{"compound": "NbSe3", "space_group": "P21/m", "method": "RPBE", "remark": "it relaxed far from the starting structure", "formation energy from the elements [eV/atom]": -0.60}
{"compound": "åkermanite (dicalcium magnesium disilicate)", "method": "r2SCAN+D3", "formation energy from the elements [eV/atom]": -3.26, "experiment": "formation enthalpy = -3863 kJ/mol (akermanite, 298 K)"}
{"compound": "cubic cesium tin trichloride", "space_group": "Pm3̄m", "method": "revPBE+D3", "formation energy from the elements [eV/atom]": -1.60}
{"compound": "orthorhombic Pb₃(B₃O₇)(NO₃)", "space_group": "Pnma", "method": "r2SCAN+rVV10", "formation energy from the elements [eV/atom]": -1.77}
{"compound": "BaHgSe2", "space_group": "Pmc21", "method": "RPBE", "formation energy from the elements [eV/atom]": -1.07}
{"compound": "Cd12Ge17B8O58", "space_group": "P-4", "method": "GGA-PBEsol", "formation energy from the elements [eV/atom]": -1.76}
{"compound": "MnP-type chromium arsenide", "method": "PBE0", "formation energy from the elements [eV/atom]": -0.41}
{"compound": "hexagonal InGaO3", "space_group": "P63/mmc", "method": "HSE", "formation energy from the elements [eV/atom]": -1.79}